Computed values

Compound; Space group; System; Theory; Remark; Result
RuSi; Pm-3m; Si migration by the vacancy mechanism, self-diffusion, rich limits set by the pure elements or spontaneous vacancies, ignoring other compounds; PBEsol on r2SCAN geometries; "the same calculation in r2SCAN missed its lab check; diffusion in real samples may be far faster"; "activation energy of diffusion with equilibrium vacancies, Ru-rich 1.96 eV; activation energy of diffusion with equilibrium vacancies, Si-rich 2.88 eV"
HfF4 surface with (100) orientation; -; reaction Hf(THF)* + THF(g) → Hf(THF)2* at a top Hf atom (originally bonded to 6 F), surface area of 1.52 nm² per cell; r2SCAN+rVV10; not checked against measurements; ΔE_rxn for the ligand-uptake step -1.07 eV
amorphous In-Zn oxide (In:Zn = 1:2); -; "O atom (of a hydroxyl; neighbours In at 2.12 Å (which has 6 O), In at 2.14 Å (6 O); H at 0.978 Å; 0.98 Å from the defect) at interstitial H (charge +1; as a hydroxyl; nearest metals Zn at 2.3 Å, In at 2.5 Å, In at 2.6 Å, In at 2.8 Å and In at 2.9 Å), 1 eV broadening, energy scale calibrated to ZnO's measured peak"; r2SCAN with a full core hole; "such values missed their lab check; a learned potential made the glass"; "O K-edge onset energy (σ = 0.25 Mb) 533.08 eV; O K-edge XAS intensity-weighted average energy (IWAE, 528–548 eV) 539.37 eV; position of the 1st of 4 absorption peaks at the O K edge 534.5 eV; photon energy of O K-edge absorption peak 2 of 4 536.4 eV; hν at O K-edge XAS peak 3 of 4 537.7 eV; O K-edge XANES peak energy (peak 4 of 4) 540.0 eV"
bare TiC(100); -; ordered monolayer of the carboxylic acid C9H18O2 (R-COOH → RCOO* + ½ H2, R = octyl), 4.29 molecules per nm², 2 per cell; optB88-vdW on rev-vdW-DF2 geometries; "not checked against measurements; noisy by about 0.05 eV"; substrate workfunction (WF) before SAM deposition 4.70 eV
a-InGaZnO (In:Ga:Zn = 1:2:1); -; "In atom (bonded to 6 O; 3.69 Å from the defect) at interstitial H (charge -1; as H on metal; nearest metals Ga at 1.6 Å, Zn at 2.2 Å, Zn at 2.6 Å, Ga at 3.1 Å and Ga at 3.2 Å)"; HSE06 on r2SCAN geometries; "such values missed their lab check, which had only other elements; a learned potential made the glass; usually not the lowest form at this charge; includes a lasting rearrangement of the glass"; ¹¹⁵In quadrupole coupling C_Q (eQV_zz/h) -109 MHz
a-InGaZnO4 surface at a coverage of 6.9 OH/nm²; -; "band of the bend of OH bonded to Ga and In (one mode per cell) at the reacting site before the step O-H* + O-Si(SiCl3)Cl2* → (O)2Si(SiCl3)Cl* + HCl (earlier: Si2Cl6 binds at O-H and loses Cl as HCl; SiCl3 = trichlorosilyl), in-plane cell area of 1.2 nm²"; DFT-PBEsol; "such values missed their lab check in r2SCAN+rVV10; one small patch, and a learned potential made the glass"; harmonic wavenumber 961 1/cm
amorphous Ga2O3 (a-Ga2O3); -; "Ga atom (neighbours O at 1.88, 1.89 and 1.90 Å; nearest metal Ga at 3.03 Å; 2.27 Å from the defect) with the most spin in its sphere at an O vacancy holding one H (charge 0; as H on metal; the missing O was bonded to 3 Ga; nearest metals Ga at 1.9 Å, Ga at 2.1 Å, Ga at 2.3 Å, Ga at 3.1 Å and Ga at 3.1 Å)"; HSE06 on r2SCAN geometries; "not checked against measurements; a learned potential made the glass; this method's Ga and In couplings were 30 to 70% too small in two measured radicals; the isotropic part lacks core polarization; this form is never the stable one in HSE06"; "isotropic hyperfine parameter for ⁶⁹Ga 3823 MHz; smallest-magnitude principal component of the ⁶⁹Ga HFC tensor 3759 MHz; intermediate-magnitude principal value of the ⁶⁹Ga hyperfine tensor 3762 MHz; principal ⁶⁹Ga hyperfine coupling constant of largest magnitude 3950 MHz"
amorphous indium gallium oxide with an atomic In:Ga ratio of 2:1; -; O atom (bonded to 3 In at 2.06 to 2.13 Å), defect-free, melt-quenched sample 3; DFT (r2SCAN); "such values missed their lab check; a learned potential made the glass"; "oxygen-17 quadrupolar coupling C_Q 4.82 MHz; asymmetry η_Q of the quadrupole coupling tensor 0.53"
sublimation Sn3(Me)6S3(s) → Sn3(Me)6S3(g); -; molecular crystal, space group P21/c, Z = 8 in the primitive cell; rev-vdW-DF2; this method missed its lab check on differences between like compounds; ΔZPE of sublimation -3.8 kJ mol⁻¹
reaction Ti(CH3)Cl3* → TiCl3* + CH3* on Al-terminated γ-TiAl(110) precovered with 3.7 CH3CH(CH2)CH3 per nm²; -; in-plane cell area 1.37 nm²; rev-vdW-DF2; "the saddle has no imaginary mode on a rigid slab; the layer rearranges into a higher form than its reference, and a lower one may exist; may include a further rebuilding of the surface"; "r(Ti···C) of the scissile bond in the transition structure 3.62 angstrom; net Bader charge of the adsorbate at the transition state -1.39 e; ZPVE correction to the forward barrier height -0.02 eV"
ordered Hf0.5Zr0.5O2; Pc; Al(Hf)–W(Hf) center, polar orthorhombic phase, Hf and Zr in alternate (001) planes, charge +1, atom: Al with 6 O at 1.89 to 2.14 Å, part of the defect; DFT (r2SCAN); -; QTAIM atomic charge of Al in the ground state 2.52 e
clean C54-TiSi2(001); -; "surface Ti atom (bonded to 8 Si, and to Br of the adsorbate; 0.1 Å above the adsorbate-free surface's top heavy atom; one of 2 alike) beside reacted SiBr4 (split into Br2Si (on Si and Ti) and 2 × Br (on Ti)), θ = 0.64 nm⁻²"; PBEsol ΔSCF on r2SCAN+rVV10 geometries; "its lab check passed, but had no case like this; the thin slab distorts; the surface is metastable, as it has a lower form; its calibration, in a metal, may not carry over; other products may be lower"; E_B(Ti 2p3/2) (E_F = 0, calibrated to one experimental line) 454.08 eV